Calculated properties

[r2SCAN meta-GGA] Sr2TiO(PO4)2 (Cc), 300 K: lattice thermal conductivity along the a axis within a single 100 nm grain = 2.2 W/m·K, intragrain lattice thermal conductivity along b for a grain size of 100 nm = 1.4 W/m·K, lattice thermal conductivity along the c axis within a single 100 nm grain = 2.1 W/m·K
[HSE06 hybrid DFT] stibioclaudetite (SbAsO3) (P2_1/c), oxygen 1s core state: core-level binding energy referenced to the VBM = 527.86 eV